First-principles data

According to DD-RSH-CAM, Sr on Zn's site in Zn2SnO4 in P4122 (on the 4c site with 4 O neighbours at a mean 1.99 Å) has a distance from the Sr atom to its nearest neighbour, O (charge +1) of 2.22 Å, a displacement of the Sr atom from the lattice site (charge +1) of 0.05 Å, a distance from the Sr atom to its nearest neighbour, O (charge 0) of 2.25 Å and a displacement of the Sr atom from the lattice site (charge 0) of 0.04 Å.